* ZrTeS4 (P2/m): r2SCAN+D3(BJ) hole effective mass (harmonic mean over directions) 0.215 mₑ
* ordered GaP0.8As0.2 (I-4m2): r2SCAN hole effective mass (harmonic mean over directions) 0.208 mₑ, isotropic shear modulus μ (Hill approximation) 56.66 GPa, polycrystalline Young's modulus (Hill) 139.1 GPa, elastic stiffness coefficient c11 170.1 GPa, elastic stiffness coefficient c12 27.44 GPa